Relaxed structures from a DFT study of cyclo[CH2CH2CH2CH2CH2CH2] adsorbed on Ir(100)

They can include metastable forms and reference structures, such as a clean host or a free molecule. Learned potentials proposed many of the starting structures, and made any amorphous part.

A slab (C6H12Ir80), relaxed in rev-vdW-DF2 with the first 48 atoms held:
98
Lattice="10.9144 0 0 0 10.9144 0 0 0 27.5" pbc="T T F"
Ir 0 0 6
Ir 2.729 0 6
Ir 5.457 0 6
Ir 8.186 0 6
Ir 0 2.729 6
Ir 2.729 2.729 6
Ir 5.457 2.729 6
Ir 8.186 2.729 6
Ir 0 5.457 6
Ir 2.729 5.457 6
Ir 5.457 5.457 6
Ir 8.186 5.457 6
Ir 0 8.186 6
Ir 2.729 8.186 6
Ir 5.457 8.186 6
Ir 8.186 8.186 6
Ir 1.364 1.364 7.929
Ir 4.093 1.364 7.929
Ir 6.822 1.364 7.929
Ir 9.55 1.364 7.929
Ir 1.364 4.093 7.929
Ir 4.093 4.093 7.929
Ir 6.822 4.093 7.929
Ir 9.55 4.093 7.929
Ir 1.364 6.822 7.929
Ir 4.093 6.822 7.929
Ir 6.822 6.822 7.929
Ir 9.55 6.822 7.929
Ir 1.364 9.55 7.929
Ir 4.093 9.55 7.929
Ir 6.822 9.55 7.929
Ir 9.55 9.55 7.929
Ir 0 0 9.859
Ir 2.729 0 9.859
Ir 5.457 0 9.859
Ir 8.186 0 9.859
Ir 0 2.729 9.859
Ir 2.729 2.729 9.859
Ir 5.457 2.729 9.859
Ir 8.186 2.729 9.859
Ir 0 5.457 9.859
Ir 2.729 5.457 9.859
Ir 5.457 5.457 9.859
Ir 8.186 5.457 9.859
Ir 0 8.186 9.859
Ir 2.729 8.186 9.859
Ir 5.457 8.186 9.859
Ir 8.186 8.186 9.859
Ir 1.365 1.366 11.816
Ir 4.095 1.364 11.822
Ir 6.819 1.362 11.827
Ir 9.549 1.364 11.818
Ir 1.366 4.096 11.82
Ir 4.095 4.088 11.823
Ir 6.821 4.091 11.818
Ir 9.553 4.096 11.815
Ir 1.363 6.82 11.821
Ir 4.09 6.819 11.818
Ir 6.823 6.822 11.816
Ir 9.553 6.823 11.819
Ir 1.362 9.547 11.818
Ir 4.093 9.55 11.819
Ir 6.821 9.552 11.821
Ir 9.546 9.552 11.823
Ir 0.005 0.002 13.637
Ir 2.718 0.001 13.635
Ir 0 2.729 13.639
Ir 2.725 2.726 13.642
Ir 8.197 2.74 13.631
Ir 0 5.457 13.64
Ir 2.73 5.456 13.641
Ir 5.459 5.462 13.637
Ir 8.186 5.457 13.639
Ir -0.001 8.187 13.641
Ir 2.73 8.187 13.642
Ir 5.458 8.174 13.635
Ir 8.183 8.182 13.642
Ir 8.197 0.001 13.659
Ir 5.459 2.74 13.659
Ir 5.445 10.902 13.659
H 7.797 0.39 15.789
H 5.839 2.319 15.799
H 5.268 10.693 15.751
C 7.711 0.437 16.92
C 5.893 2.227 16.928
H 8.035 2.584 16.866
C 5.279 10.699 16.894
H 3.872 1.437 16.968
H 6.954 9.318 16.954
H 4.531 9.938 17.167
H 8.718 0.183 17.286
C 7.327 1.864 17.313
H 5.625 3.227 17.303
C 6.681 10.312 17.347
C 4.872 1.178 17.355
H 7.432 1.964 18.41
H 4.795 1.175 18.46
H 6.684 10.23 18.451

A slab (C6H12Ir80), relaxed in rev-vdW-DF2 with the first 48 atoms held:
98
Lattice="10.9144 0 0 0 10.9144 0 0 0 27.5" pbc="T T F"
Ir 0 0 6
Ir 2.729 0 6
Ir 5.457 0 6
Ir 8.186 0 6
Ir 0 2.729 6
Ir 2.729 2.729 6
Ir 5.457 2.729 6
Ir 8.186 2.729 6
Ir 0 5.457 6
Ir 2.729 5.457 6
Ir 5.457 5.457 6
Ir 8.186 5.457 6
Ir 0 8.186 6
Ir 2.729 8.186 6
Ir 5.457 8.186 6
Ir 8.186 8.186 6
Ir 1.364 1.364 7.929
Ir 4.093 1.364 7.929
Ir 6.822 1.364 7.929
Ir 9.55 1.364 7.929
Ir 1.364 4.093 7.929
Ir 4.093 4.093 7.929
Ir 6.822 4.093 7.929
Ir 9.55 4.093 7.929
Ir 1.364 6.822 7.929
Ir 4.093 6.822 7.929
Ir 6.822 6.822 7.929
Ir 9.55 6.822 7.929
Ir 1.364 9.55 7.929
Ir 4.093 9.55 7.929
Ir 6.822 9.55 7.929
Ir 9.55 9.55 7.929
Ir 0 0 9.859
Ir 2.729 0 9.859
Ir 5.457 0 9.859
Ir 8.186 0 9.859
Ir 0 2.729 9.859
Ir 2.729 2.729 9.859
Ir 5.457 2.729 9.859
Ir 8.186 2.729 9.859
Ir 0 5.457 9.859
Ir 2.729 5.457 9.859
Ir 5.457 5.457 9.859
Ir 8.186 5.457 9.859
Ir 0 8.186 9.859
Ir 2.729 8.186 9.859
Ir 5.457 8.186 9.859
Ir 8.186 8.186 9.859
Ir 1.367 1.363 11.819
Ir 4.092 1.366 11.821
Ir 6.819 1.366 11.818
Ir 9.552 1.364 11.816
Ir 1.368 4.09 11.815
Ir 4.095 4.09 11.82
Ir 6.823 4.097 11.823
Ir 9.55 4.094 11.817
Ir 1.363 6.822 11.818
Ir 4.093 6.82 11.816
Ir 6.824 6.822 11.821
Ir 9.548 6.824 11.827
Ir 1.36 9.548 11.823
Ir 9.55 9.548 11.822
Ir 4.091 9.553 11.818
Ir 6.821 9.551 11.819
Ir 8.187 0.011 13.635
Ir 10.911 0.004 13.642
Ir 0 2.729 13.638
Ir 2.728 2.729 13.64
Ir 5.458 2.729 13.641
Ir 8.188 2.724 13.638
Ir 0.011 5.446 13.631
Ir 2.728 5.457 13.639
Ir 5.455 5.46 13.642
Ir 2.734 8.184 13.637
Ir 5.446 8.185 13.635
Ir 2.728 10.913 13.641
Ir 5.458 10.913 13.642
Ir 8.187 5.447 13.656
Ir 0.012 8.184 13.661
Ir 8.172 8.197 13.66
H 8 8.398 15.748
H 8.638 5.878 15.83
H 10.548 7.851 15.766
H 10.853 5.684 16.878
C 10.475 7.822 16.901
C 8.025 8.413 16.892
H 9.666 9.836 16.903
C 8.703 5.988 16.954
H 6.663 6.727 17.013
H 7.262 9.159 17.162
H 8.465 4.987 17.348
C 10.131 6.393 17.32
H 0.565 8.108 17.25
C 9.423 8.844 17.319
C 7.661 7.017 17.381
H 10.249 6.314 18.418
H 9.438 8.947 18.421
H 7.6 7.036 18.486

A slab (C6H12Ir80), relaxed in rev-vdW-DF2 with the first 48 atoms held:
98
Lattice="10.9144 0 0 0 10.9144 0 0 0 27.5" pbc="T T F"
Ir 0 0 6
Ir 2.729 0 6
Ir 5.457 0 6
Ir 8.186 0 6
Ir 0 2.729 6
Ir 2.729 2.729 6
Ir 5.457 2.729 6
Ir 8.186 2.729 6
Ir 0 5.457 6
Ir 2.729 5.457 6
Ir 5.457 5.457 6
Ir 8.186 5.457 6
Ir 0 8.186 6
Ir 2.729 8.186 6
Ir 5.457 8.186 6
Ir 8.186 8.186 6
Ir 1.364 1.364 7.929
Ir 4.093 1.364 7.929
Ir 6.822 1.364 7.929
Ir 9.55 1.364 7.929
Ir 1.364 4.093 7.929
Ir 4.093 4.093 7.929
Ir 6.822 4.093 7.929
Ir 9.55 4.093 7.929
Ir 1.364 6.822 7.929
Ir 4.093 6.822 7.929
Ir 6.822 6.822 7.929
Ir 9.55 6.822 7.929
Ir 1.364 9.55 7.929
Ir 4.093 9.55 7.929
Ir 6.822 9.55 7.929
Ir 9.55 9.55 7.929
Ir 0 0 9.859
Ir 2.729 0 9.859
Ir 5.457 0 9.859
Ir 8.186 0 9.859
Ir 0 2.729 9.859
Ir 2.729 2.729 9.859
Ir 5.457 2.729 9.859
Ir 8.186 2.729 9.859
Ir 0 5.457 9.859
Ir 2.729 5.457 9.859
Ir 5.457 5.457 9.859
Ir 8.186 5.457 9.859
Ir 0 8.186 9.859
Ir 2.729 8.186 9.859
Ir 5.457 8.186 9.859
Ir 8.186 8.186 9.859
Ir 1.366 1.367 11.82
Ir 4.095 1.36 11.822
Ir 6.821 1.363 11.817
Ir 9.554 1.367 11.815
Ir 1.363 4.091 11.821
Ir 4.09 4.091 11.818
Ir 6.823 4.093 11.816
Ir 9.553 4.095 11.819
Ir 1.363 6.819 11.818
Ir 4.093 6.821 11.819
Ir 6.821 6.824 11.822
Ir 9.545 6.824 11.823
Ir 4.095 9.549 11.821
Ir 6.819 9.547 11.827
Ir 9.549 9.549 11.818
Ir 1.364 9.552 11.816
Ir 0 0 13.639
Ir 8.196 0.012 13.631
Ir 0 2.728 13.64
Ir 2.73 2.728 13.641
Ir 5.459 2.732 13.638
Ir 8.186 2.728 13.638
Ir 5.458 5.446 13.635
Ir -0.001 5.458 13.641
Ir 2.73 5.458 13.641
Ir 8.183 5.453 13.642
Ir 0.006 8.187 13.637
Ir 2.718 8.186 13.635
Ir 2.726 10.911 13.642
Ir 5.459 0.011 13.656
Ir 5.443 8.175 13.66
Ir 8.198 8.187 13.661
H 5.289 7.949 15.752
H 7.833 8.517 15.758
H 5.906 10.473 15.834
H 6.974 6.524 16.897
C 5.321 7.933 16.895
C 7.765 8.544 16.895
H 8.125 10.685 16.87
H 3.944 9.606 17.027
C 5.977 10.364 16.957
H 4.566 7.179 17.168
H 8.774 8.266 17.237
C 6.724 7.513 17.315
C 7.411 9.97 17.315
H 5.734 0.447 17.355
C 4.947 9.325 17.389
H 6.745 7.407 18.417
H 7.534 10.05 18.413
H 4.893 9.303 18.495

A slab (C6H12Ir80), relaxed in rev-vdW-DF2 with the first 48 atoms held:
98
Lattice="10.9144 0 0 0 10.9144 0 0 0 27.5" pbc="T T F"
Ir 0 0 6
Ir 2.729 0 6
Ir 5.457 0 6
Ir 8.186 0 6
Ir 0 2.729 6
Ir 2.729 2.729 6
Ir 5.457 2.729 6
Ir 8.186 2.729 6
Ir 0 5.457 6
Ir 2.729 5.457 6
Ir 5.457 5.457 6
Ir 8.186 5.457 6
Ir 0 8.186 6
Ir 2.729 8.186 6
Ir 5.457 8.186 6
Ir 8.186 8.186 6
Ir 1.364 1.364 7.929
Ir 4.093 1.364 7.929
Ir 6.822 1.364 7.929
Ir 9.55 1.364 7.929
Ir 1.364 4.093 7.929
Ir 4.093 4.093 7.929
Ir 6.822 4.093 7.929
Ir 9.55 4.093 7.929
Ir 1.364 6.822 7.929
Ir 4.093 6.822 7.929
Ir 6.822 6.822 7.929
Ir 9.55 6.822 7.929
Ir 1.364 9.55 7.929
Ir 4.093 9.55 7.929
Ir 6.822 9.55 7.929
Ir 9.55 9.55 7.929
Ir 0 0 9.859
Ir 2.729 0 9.859
Ir 5.457 0 9.859
Ir 8.186 0 9.859
Ir 0 2.729 9.859
Ir 2.729 2.729 9.859
Ir 5.457 2.729 9.859
Ir 8.186 2.729 9.859
Ir 0 5.457 9.859
Ir 2.729 5.457 9.859
Ir 5.457 5.457 9.859
Ir 8.186 5.457 9.859
Ir 0 8.186 9.859
Ir 2.729 8.186 9.859
Ir 5.457 8.186 9.859
Ir 8.186 8.186 9.859
Ir 1.363 1.366 11.819
Ir 4.095 1.361 11.816
Ir 6.823 1.361 11.819
Ir 9.553 1.369 11.823
Ir 1.361 4.095 11.826
Ir 4.092 4.093 11.817
Ir 6.822 4.092 11.816
Ir 9.552 4.093 11.823
Ir 1.363 6.819 11.821
Ir 4.09 6.821 11.821
Ir 6.82 6.825 11.818
Ir 9.549 6.821 11.819
Ir 1.367 9.55 11.816
Ir 4.095 9.548 11.82
Ir 6.82 9.551 11.821
Ir 9.547 9.551 11.818
Ir 2.728 0 13.64
Ir 5.457 0 13.64
Ir 8.187 0.001 13.642
Ir 2.741 2.72 13.632
Ir 5.457 2.729 13.638
Ir 8.18 2.731 13.641
Ir 5.459 5.455 13.638
Ir 8.174 5.456 13.635
Ir 0 8.196 13.635
Ir 2.726 8.187 13.643
Ir 5.456 8.185 13.641
Ir 8.187 8.184 13.642
Ir 0.001 10.907 13.636
Ir 0.002 2.715 13.663
Ir 2.738 5.456 13.65
Ir 10.908 5.473 13.661
H 0.254 2.997 15.726
H 10.673 5.561 15.749
H 2.248 4.844 15.927
H 9.145 3.897 16.784
H 2.345 2.602 16.943
C 0.222 3.039 16.868
C 10.605 5.503 16.89
C 2.093 4.76 17.036
H 9.864 6.276 17.148
H 1.4 6.817 17.124
H 10.807 2.033 17.168
C 10.12 4.106 17.256
C 1.636 3.337 17.362
H 3.079 4.964 17.483
C 1.071 5.817 17.451
H 9.959 4.064 18.351
H 1.654 3.197 18.46
H 1.003 5.849 18.556

A slab (C6H12Ir80), relaxed in rev-vdW-DF2 with the first 48 atoms held:
98
Lattice="10.9144 0 0 0 10.9144 0 0 0 27.5" pbc="T T F"
Ir 0 0 6
Ir 2.729 0 6
Ir 5.457 0 6
Ir 8.186 0 6
Ir 0 2.729 6
Ir 2.729 2.729 6
Ir 5.457 2.729 6
Ir 8.186 2.729 6
Ir 0 5.457 6
Ir 2.729 5.457 6
Ir 5.457 5.457 6
Ir 8.186 5.457 6
Ir 0 8.186 6
Ir 2.729 8.186 6
Ir 5.457 8.186 6
Ir 8.186 8.186 6
Ir 1.364 1.364 7.929
Ir 4.093 1.364 7.929
Ir 6.822 1.364 7.929
Ir 9.55 1.364 7.929
Ir 1.364 4.093 7.929
Ir 4.093 4.093 7.929
Ir 6.822 4.093 7.929
Ir 9.55 4.093 7.929
Ir 1.364 6.822 7.929
Ir 4.093 6.822 7.929
Ir 6.822 6.822 7.929
Ir 9.55 6.822 7.929
Ir 1.364 9.55 7.929
Ir 4.093 9.55 7.929
Ir 6.822 9.55 7.929
Ir 9.55 9.55 7.929
Ir 0 0 9.859
Ir 2.729 0 9.859
Ir 5.457 0 9.859
Ir 8.186 0 9.859
Ir 0 2.729 9.859
Ir 2.729 2.729 9.859
Ir 5.457 2.729 9.859
Ir 8.186 2.729 9.859
Ir 0 5.457 9.859
Ir 2.729 5.457 9.859
Ir 5.457 5.457 9.859
Ir 8.186 5.457 9.859
Ir 0 8.186 9.859
Ir 2.729 8.186 9.859
Ir 5.457 8.186 9.859
Ir 8.186 8.186 9.859
Ir 1.366 1.361 11.822
Ir 4.093 1.363 11.817
Ir 6.825 1.367 11.815
Ir 9.552 1.367 11.82
Ir 1.361 4.091 11.818
Ir 4.094 4.093 11.816
Ir 6.825 4.095 11.819
Ir 9.549 4.091 11.821
Ir 1.365 6.821 11.819
Ir 4.093 6.824 11.822
Ir 6.817 6.824 11.823
Ir 9.548 6.819 11.818
Ir 1.367 9.549 11.821
Ir 4.091 9.547 11.826
Ir 6.82 9.549 11.818
Ir 9.55 9.552 11.816
Ir 5.468 0.012 13.631
Ir 8.185 0 13.639
Ir 0.001 2.728 13.641
Ir 2.73 2.732 13.638
Ir 5.457 2.728 13.638
Ir 8.186 2.728 13.64
Ir 2.729 5.446 13.635
Ir 0.001 5.458 13.642
Ir 5.454 5.452 13.641
Ir 8.185 5.458 13.641
Ir 8.192 8.187 13.637
Ir 10.904 8.186 13.635
Ir 10.912 10.912 13.643
Ir 2.73 0.01 13.654
Ir 2.714 8.177 13.661
Ir 5.47 8.187 13.662
H 2.569 7.973 15.748
H 5.128 8.485 15.745
H 3.251 10.477 15.864
H 4.231 6.492 16.855
C 2.61 7.938 16.891
C 5.069 8.493 16.884
H 5.48 10.624 16.894
C 3.325 10.351 16.982
H 1.275 9.641 17.058
H 1.84 7.198 17.159
H 6.073 8.185 17.212
C 4.006 7.479 17.292
C 4.751 9.919 17.33
H 3.107 0.434 17.396
C 2.273 9.331 17.408
H 4.034 7.353 18.392
H 4.88 9.976 18.428
H 2.227 9.293 18.514
